DFT results

formula; case; theory; remark; defect formation energy for electrons exchanged with the electrode Fermi level, with respect to O2 molecules [eV]; scavenging energy for moving this site's O to an interstitial site inside the electrode (negative = favourable) [eV]; reaction energy for moving this site's oxygen atom to the nearer interface (negative = exothermic) [eV]
oxygen vacancy in an Pt(111)/m-HfO2(010)/Pt(111) electrode stack; within the monoclinic HfO2 layer, d = 9.7 Å from the electrode's outermost plane, interface 1, 3 Hf neighbours, 9.4×10¹³ cm^-2; r2SCAN; "one site in one model; includes a wider rearrangement of the stack; a lone defect's would differ; not checked against measurements"; 5.74; 6.83; 3.21